According to PBE, a neutral vacant N site (next to 6 Nb) in TaNb3N4 (tantalum niobium nitride) (P-6m2, no. 187) (32-atom supercell, referenced to the pure elements) (remark: doubtful: it includes the strain energy of another functional's geometry) has a formation energy of 2.83 eV.

At the PBEsol level, a neutral Cd-on-Zn antisite (site 2 of 4) in CdZn2O3 (Cm) (36-atom cell, from the pure elements) shows a formation energy of 1.04 eV.

According to PET-OMat-S (machine-learned potential), a neutral vacant Nb site in TiNbGe4 (titanium niobium germanide) (Amm2, no. 38) (30-atom supercell, referenced to the pure elements) has a formation energy of 1.09 eV.

According to r²SCAN, a neutral vacant Se site in HfSiSe (hafnium silicon selenide) (P4/nmm, no. 129) (24-atom supercell, referenced to the pure elements) (remark: doubtful: it includes the strain energy of another functional's geometry) has a formation energy of 4.11 eV.

According to rev-vdW-DF2, a neutral vacant Mg site (site 2 of 7) in intermetallic LiMg14Zr (Amm2, no. 38) (32-atom supercell, referenced to the pure elements) (remark: doubtful: it includes the strain energy of another functional's geometry) has a formation energy of 0.87 eV.

According to SevenNet-l3i5 (machine-learned potential), neutral In on the Sc site (site 1 of 3) in Sc5InN6 (scandium indium nitride) (P-3m1, no. 164) (36-atom supercell, referenced to the pure elements) has a formation energy of 4.62 eV.

At the RPBE level, neutral Cd on the Mg site in intermetallic MgAg2Cd (Fm-3m, no. 225) (32-atom supercell, referenced to the pure elements) (remark: doubtful: it includes the strain energy of another functional's geometry) shows a formation energy of 0.53 eV.

At the PBE level, neutral Ni on the Mg site in antiperovskite MgCNi3 (35-atom supercell, referenced to the pure elements) shows a formation energy of 1.64 eV.

According to PBE, a neutral vacant Sb site in SrPtSb (strontium platinum antimonide) (P-6m2, no. 187) (+0.75% biaxial epitaxial strain on (0001) (ordered-phase indexing), 24-atom simulation cell, elemental phases as reference) (remark: doubtful: it includes the strain energy of another functional's geometry) has a formation energy of 2.65 eV.

At the optB88-vdW level, neutral N at an interstitial site in Ta3NbS8 (tantalum niobium sulfide) (Pmm2, no. 25) (24-atom supercell, referenced to the pure elements) (remark: doubtful: it includes the strain energy of another functional's geometry) shows a formation energy of 1.12 eV.

At the rev-vdW-DF2 level, a neutral vacant Te site (next to 6 Sb) in GeSb2Se2Te2 (R3m, no. 160) (28-atom supercell, referenced to the pure elements) shows a formation energy of 1.57 eV.

At the PBE level, a neutral vacant N site (next to 4 Hf and 2 Zr) in HfZrN2 (hafnium zirconium nitride) (P4/mmm, no. 123) ((001) biaxial strain ε = +1%, 32-atom cell, relative to the pure elements) (remark: doubtful: it includes the strain energy of another functional's geometry) shows a formation energy of 3.29 eV.